We ran HSE06 hybrid DFT on C_i-Al_Si in 4H-silicon carbide (remark: shallow levels aren't counted) and found that its most positive stable charge state is 3 e and its lower limit of the stable charge-state range is -2 e.
When O_i-Cl_O in alpha-aluminum oxide is calculated with HSE06 hybrid DFT (remark: Cl_O–O_i(+5) can rearrange into a lower defect; Cl_O–O_i(+5) has rearranged away from the named sites; Cl_O–O_i(+5) may not be converged; shallow levels aren't counted), the most positive stable charge state is 5 e.
When H_i-Al_Si in hafnium silicate in No. 141 is calculated with HSE06 hybrid DFT (remark: shallow levels aren't counted), the most positive stable charge state is 1 e and the lower limit of the stable charge-state range is -2 e.
We ran HSE06 hybrid DFT on H_i-S_N in cubic boron nitride (remark: S_N–H_i(+2) is lower with its parts further apart; shallow levels aren't counted) and found that its most positive stable charge state is 2 e.
We ran HSE06 hybrid DFT on Ti_Ga-S_O in beta-gallium(III) oxide in No. 12 (remark: S_O–Ti_Ga(+5) may not be converged; shallow levels aren't counted) and found that its most positive stable charge state is 5 e.
When Si_In-Mo_In in bixbyite indium(III) oxide is calculated with HSE06 hybrid DFT (remark: shallow levels aren't counted), the most positive stable charge state is 4 e and the lower limit of the stable charge-state range is 2 e.
When V_Al-Zr_Al in aluminum nitride is calculated with HSE06 hybrid DFT (remark: shallow levels aren't counted), the most positive stable charge state is 2 e and the lower limit of the stable charge-state range is -2 e.
When Ca_Y-Ca_Y in C-type yttria is calculated with HSE06 hybrid DFT (remark: the host may rearrange around Ca_Y–Ca_Y(+1); shallow levels aren't counted), the most positive stable charge state is 1 e.